Computed values

Compound & Symmetry & System & Theory & Remark & Result & measured \\
\hline
CoIrPtRuSi$_{8}$ & Pmm2, orthorhombic & -2.4% biaxial strain in the (001) plane & r2SCAN meta-GGA & - & electronic density of states near the Fermi level (within about 0.4 eV) 0.333 states/eV per atom; strain energy 7.056 meV atom⁻¹; mean in-plane normal stress in the tension-positive convention -2.583 GPa & - \\
monoclinic C$_{5}$Nb$_{6}$ & - & +4.5% biaxial strain in the (010) plane, other dimensions held & optB88-vdW & - & electronic density of states near the Fermi level (within about 0.4 eV) 0.370 states/eV per atom & - \\
Al$_{2}$C$_{4}$Nb$_{3}$Ti$_{3}$ & P3m1, trigonal & +1.5% biaxial strain in the (0001) plane, other dimensions held & DFT-LDA & - & electronic density of states near the Fermi level (within about 0.4 eV) 0.336 states/eV per atom & - \\
WNbS4 & P-3m1 & - & PBE+D3(BJ) & doubtful & electronic density of states near the Fermi level (within about 0.4 eV) 0.347 states/eV per atom & - \\
Hf3Ti2WN6 & Pm & - & WC & - & electronic density of states near the Fermi level (within about 0.4 eV) 0.365 states/eV per atom & - \\
SnSi3 & Cm & - & DFT-LDA & - & electronic density of states near the Fermi level (within about 0.4 eV) 0.138 states/eV per atom & - \\
AlGaPb$_{6}$Zr$_{10}$ & P$\bar{3}$1m, trigonal & - & DFT (PBEsol) & - & electronic density of states near the Fermi level (within about 0.4 eV) 0.613 states/eV per atom & - \\
C$_{2}$N$_{2}$Nb$_{3}$Ti & P3m1, trigonal & +1% biaxial strain in the (0001) plane, other dimensions held & r2SCAN meta-GGA & - & electronic density of states near the Fermi level (within about 0.4 eV) 0.483 states/eV per atom; strain energy 4.489 meV atom⁻¹; mean in-plane normal stress in the tension-positive convention 6.657 GPa & - \\
Ag$_{5}$Co$_{6}$Ru$_{3}$ & P3m1, trigonal & - & DFT (PBE) & - & electronic density of states near the Fermi level (within about 0.4 eV) 0.978 states/eV per atom; spin polarisation near the Fermi level -23.68 %; max. atomic spin moment m$_{s}$ 1.732 μB & - \\
O$_{4}$TiV & Pmn2$_{1}$, orthorhombic & - & vdW-DF & - & electronic density of states near the Fermi level (within about 0.4 eV) 0.346 states/eV per atom; spin polarisation near the Fermi level 97.66 %; max. atomic spin moment m$_{s}$ 1.022 μB & - \\
NbSeS & P-3m1 & - & rev-vdW-DF2 & - & electronic density of states near the Fermi level (within about 0.4 eV) 0.727 states/eV per atom & - \\
Ga$_{3}$N$_{2}$P & P3m1, trigonal & -3% biaxial strain in the (0001) plane, other dimensions held & DFT (PBE) & - & electronic density of states near the Fermi level (within about 0.4 eV) 0.070 states/eV per atom; strain energy 26.92 meV atom⁻¹; mean in-plane normal stress in the tension-positive convention -10.08 GPa & - \\
magnetite (ferrosoferric oxide) & - & +2% uniaxial strain along [001], other dimensions held & DFT (PBEsol) & - & electronic density of states near the Fermi level (within about 0.4 eV) 0.499 states/eV per atom; spin polarisation near the Fermi level -67.83 %; max. atomic spin moment m$_{s}$ 3.507 μB; σ (uniaxial, tension positive) 4.951 GPa & unstrained Fe3O4 (Fd-3m): ordered moment = 3.82 μB (for Fe, A site, polarized neutron diffraction) \\
C$_{3}$N$_{4}$Nb$_{2}$Ti$_{5}$ & R3m, rhombohedral & at 16 GPa & r2SCAN meta-GGA & - & electronic density of states near the Fermi level (within about 0.4 eV) 0.307 states/eV per atom & - \\
Mn$_{2}$Ta & P6$_{3}$/mmc, hexagonal & -3% biaxial strain in the (10-10) plane & DFT (PBE) & - & electronic density of states near the Fermi level (within about 0.4 eV) 1.348 states/eV per atom; max. atomic spin moment m$_{s}$ 0.000 μB; spin polarisation near the Fermi level 2.63 % & - \\
Ni$_{2}$PdPtSi$_{4}$ & Pm, monoclinic & - & DFT (PBE) & - & electronic density of states near the Fermi level (within about 0.4 eV) 0.276 states/eV per atom & - \\